Crystal & Symmetry & Case & Theory & Remark & Result & lab value \\
\hline
Sr4PbSe5 & I4/m & - & SevenNet-l3i5 (machine-learned potential) & - & volume 31.1 Å³/atom & - \\
Ni₇Cu₂ & P6̄2m & neutral vacancy on the nickel sublattice (13-fold site), supercell of 27 atoms & r2SCAN meta-GGA & - & density of states within about 0.4 eV of the Fermi level 1.077 states/eV per atom; spin polarisation near the Fermi level -70.14 %; net spin moment of the cell 12.98 μB; largest spin moment on one atom 0.794 μB & - \\
In₄GaAs₃Sb₂ & Cm & neutral vacancy on the arsenic sublattice (site 3 of 3), 30-atom host supercell, chemical potentials taken from the elemental phases & r2SCAN+D3(BJ)-ATM & doubtful: it includes the strain energy of another functional's geometry & formation energy 2.77 eV & - \\
TaSSe & R3m & sheet, 2 layers & r2SCAN+D3(BJ) & - & density of states within about 0.2 eV of the Fermi level 0.768 states/eV per atom & - \\
Co₃Ag₂Cu₃ & Cm & neutral vacancy on the cobalt sublattice (next to 5 Ag, 2 Co and 5 Cu), 24-atom host supercell, chemical potentials taken from the elemental phases & HSE06 hybrid DFT & doubtful: it includes the strain energy of another functional's geometry & formation energy 0.27 eV & - \\
Sc₈C₂O & C2/m & - & r2SCAN meta-GGA & - & lattice constant a 11.21 Å; lattice constant b 6.670 Å; lattice constant c 5.586 Å; density 3.338 g/cm³; mean distance to the nearest neighbour 2.231 Å; β of the conventional cell 107.9 ° & - \\
tin(IV) oxide & Pnma & (001) surface plane, film thickness 16.9 Å & HISS & - & calculated smallest direct gap 4.239 eV & SnO2 (P42/mnm): band gap 3.5 eV (n-type electrode) \\
Ni₃InBi & P6̄m2 & (112̄0) surface plane, film thickness 4.3 Å & DFT (PBEsol) & - & work function 4.14 eV & - \\
scandium sesquitelluride & Fddd & (001) surface plane, film thickness 18.2 Å & HSE06 hybrid DFT & - & ionization potential 5.22 eV & - \\
Zr₃GeO₈ & I4̄2m & rhenium incorporated on the zirconium sublattice (4-fold site), site fraction 1/12 & r2SCAN meta-GGA & - & substitution energy 8.58 eV & - \\
Ti₃Rh & Cmcm & (001) surface plane, film thickness 17.5 Å & rVV10 & - & density of states within about 0.2 eV of the Fermi level 1.162 states/eV per atom & - \\
SnHg₃Se₄ & I4̄2m & indium incorporated on the tin sublattice, site fraction 1/4 & BEEF-vdW & - & calculated gap between filled and empty levels 0.000 eV & - \\
NbRhCo2 & P4/mmm & - & SOGGA & - & density of states within about 0.4 eV of the Fermi level 0.984 states/eV per atom & - \\
Hf₅CN₄ & C2/m & (110) surface plane, film thickness 12.1 Å & DFT-LDA & - & work function 3.30 eV & - \\
FeCo3Ni2 & C2/m & (100) surface, 10.4 Å film & DFT (PBEsol) & - & density of states within about 0.2 eV of the Fermi level 1.131 states/eV per atom; spin polarisation near the Fermi level -69.17 %; largest spin moment on one atom 2.551 μB & - \\
Hf8Zr3TiN4 & C2/m & - & PET-MAD-S 1.6 (machine-learned potential) & - & volume 17.2 Å³/atom & - \\
Pb₃SnSe₄ & I4/mmm & - & r2SCAN+rVV10 & - & calculated gap between filled and empty levels 0.023 eV & - \\
nickel(IV) oxide & R3̄m & 2D sheet, 1L & LAK & - & electron effective mass 0.93 m_e & - \\
Hf₂Mn₃Fe & P6₃/mmc & (101̄0) surface plane, film thickness 4.2 Å & vdW-DF2 & doubtful: it includes the strain energy of another functional's geometry & surface energy 2.00 J/m2 & - \\
TaRuAu & I4mm & (110) surface plane, film thickness 7.0 Å & N12 & - & work function 4.57 eV & - \\
tungstenite (tungsten(IV) sulfide) & P6₃/mmc & lead incorporated on the tungsten sublattice, site fraction 1/8 & r2SCAN+D3(BJ) & - & lattice constant a 3.263 Å; lattice constant c 12.27 Å; mean distance from the doped site to its 6 nearest neighbours 2.601 Å; change in volume per atom 4.891 % & - \\
Cs2AlF5 & P4/mmm & - & r2SCAN meta-GGA & - & electron effective mass 0.66 m_e & - \\
SrLaAuSTe₂ & Cmcm & - & SevenNet-l3i5 (machine-learned potential) & - & lowest optical phonon at the zone centre (negative if imaginary) -25.46 cm⁻¹ & - \\
Sr2ScPt4Zn3 & P-4m2 & neutral Zn-on-Sc antisite, 40-atom cell, from the pure elements & DFT (PBEsol) & - & formation energy 0.91 eV & - \\
SrIrCoSi₂ & I4̄m2 & - & SevenNet-0 (machine-learned potential) & - & bulk modulus 87 GPa & - \\
InSn & Pmmn & (001) surface plane, film thickness 6.7 Å & r2SCAN meta-GGA & doubtful & work function 4.36 eV & - \\
ScPtGe & Pnma & (001) surface plane, film thickness 7.4 Å & r2SCAN+SOC & - & calculated band gap 0.00 eV & - \\
In₂GaAlTe₄ & I4̄2m & lead incorporated on the indium sublattice, site fraction 1/8 & r2SCAN meta-GGA & doubtful: the cell's symmetry or starting geometry may have kept it from a lower structure & mean distance from the doped site to its 10 nearest neighbours 3.574 Å & - \\
Pb₃SnS₄ & R3̄m & - & r2SCAN meta-GGA & - & calculated smallest direct gap 0.363 eV & - \\
Sr2PtCu3Ge4 & C222 & Bi substituting for Ge (site 3 of 3), 1 in 12 & r2SCAN+SOC & - & density of states within about 0.4 eV of the Fermi level 0.398 states/eV per atom & - \\
Pt2Ni3 & I4/mmm & (110) surface, 3.8 Å film & HSEsol & doubtful: the cells may be in different spin or electronic states, so their differences needn't come from the stated change & density of states within about 0.2 eV of the Fermi level 0.318 states/eV per atom; spin polarisation near the Fermi level -34.43 %; largest spin moment on one atom 1.291 μB & - \\
MgPb4Se5 & C2/m & - & HSE06 hybrid DFT & - & calculated widest gap near the Fermi level 0.720 eV; calculated gap between filled and empty levels 0.720 eV & - \\